Calculated properties

Formula & Space group & Case & Functional & Result \\
\hline
Sc4O4I3Br & No. 8 & - & rVV10 & hole mass (harmonic mean over directions) 0.687 m_e; shear modulus (Hill average) 19.20 GPa; Young's modulus (Hill average) 49.38 GPa; highest zone-centre vibration of the computed cell 557.3 cm⁻¹; Poisson's ratio (Hill average) 0.286 \\
Co2Sn3 & P-3m1 & on the lattice of Co2In3 & HSE06 & density of states within about 0.2 eV of the Fermi level 0.357 states/eV per atom \\
Fe2NiB2 & No. 10 & - & HSE06 & calculated band gap 0.00 eV \\
VAu5 & No. 10 & +0.75% (001) biaxial strain & r2SCAN & density of states within about 0.4 eV of the Fermi level 0.467 states/eV per atom; highest zone-centre vibration of the computed cell 187.6 cm⁻¹; largest spin moment on one atom 2.665 μB; energy relative to the unstrained cell 0.570 meV/atom; mean in-plane stress, positive in tension 0.769 GPa \\